DFT results

1. a-InGaZnO4 cooled at a rate of 270 × 10¹² K/s, Ga atom (bonded to 5 O at 1.82 to 2.08 Å), defect-free, melt-quenched sample 5: r2SCAN meta-GGA (remark: such values missed their lab check; a learned potential made the glass) ⁷¹Ga NMR quadrupolar coupling parameter C_Q -15.4 MHz, asymmetry parameter η of the electric field gradient tensor 0.84